DFT results

CsUO3Cl in P21/m, at 300 K
functional: r2SCAN meta-GGA
median free path (heat carriers): 3.2 nm
median speed (heat carriers): 1.6 km/s
median lifetime (heat carriers): 2.5 ps